[HSE06] ordered Ba0.5Ca0.5NH (I4/mcm, #140): volume = 13.6 Å³/atom
[r²SCAN+U] BaNi(BO3)2 (R-3): volume = 11.6 Å³/atom